Computed values

Crystal; System; Method; Remark; Result
freestanding (011)-oriented ZrO2 thin film 8 cation layers thick, cut from the ferroelectric orthorhombic Pca2_1 phase; c as the polar axis, uptake of 3 H2O per surface in a 38 Å² cell; PBEsol on r2SCAN+rVV10 geometries; "the same calculation in r2SCAN+rVV10 missed its lab check; includes the effect of the field from its faces' net charge; rough, as the bare film leaves this phase"; energy change from the bare film (per H2O taken up, negative if favorable) -1.000 eV
freestanding (001)-oriented HfO2 thin film 6 cation layers thick, cut from the ferroelectric orthorhombic Pca2_1 phase; polar axis c, with 1 × (3 O replaced by 2 N) on each face per 26 Å² cell, faces named by its polarization as cut; r2SCAN on r2SCAN+rVV10 geometries; "not checked against measurements; the film left that phase as it relaxed, and what it became depends on the search; rough, as the bare film leaves this phase"; energy change from the bare film (per 3 O replaced by 2 N, taking up NH3 and giving off H2O, negative if favorable) 5.772 eV
a free-standing (001) film of 4 cation layers cut from polar orthorhombic (Pca21) Hf0.5Zr0.5O2; polar axis c, Hf and Zr in alternate planes, with 1 × (OH⁻ added on the positive face and H⁺ added on the negative face) per 26 Å² cell; LDA on r2SCAN+rVV10 geometries; "not checked against measurements; rough, as the bare film leaves this phase"; energy change from the bare film (per pair of charges put on the faces, taking up H2O, negative if favorable) -1.581 eV